At the PBE+D3(BJ) level, rhombohedral Sb$_2$Se$_2$Te [R-3m, #166] shows an energy of formation of -0.20 eV/atom. According to PBEsol, A7 antimony (biaxially strained by -2.4% in the (0001) plane) has a mean Fermi velocity of 6.897 10⁵ m/s, an energy relative to the unstrained cell of 9.323 meV/atom and a mean in-plane stress, positive in tension of -1.974 GPa. According to r2SCAN, tetragonal Zr$_2$Ge$_2$PI [P4mm, #99] (remark: doubtful) has a density of states within about 0.2 eV of the Fermi level of 0.186 states/eV per atom. According to WC, face-centered cubic thallium ([001]–[110] shear strain: +3%) has a density of states within about 0.2 eV of the Fermi level of 0.547 states/eV per atom, a mean Fermi velocity of 11.45 10⁵ m/s, an energy relative to the unstrained cell of 0.311 meV/atom and a shear stress of 0.210 GPa.